Computed values

| Compound | Space group | System | Functional | Result |
|---|---|---|---|---|
| trigonal Ca27SiC26Se9 | P3m1, trigonal | (11-20) facet | r2SCAN meta-GGA | IP 2.97 eV |
| rhombohedral CaHf(BO3)2 | R-3, rhombohedral | - | HSE06 hybrid DFT | calculated energy gap 6.98 eV |
| monoclinic nickel platinum gallium sulfide (Ni7PtGa16S32) | C2/m, monoclinic | - | r²SCAN+rVV10 | bulk modulus 45 GPa |
| tetragonal calcium cobalt ruthenium silicide (CaCoRuSi2) | I-4m2, tetragonal | - | r2SCAN meta-GGA | ΔEf -0.66 eV/atom |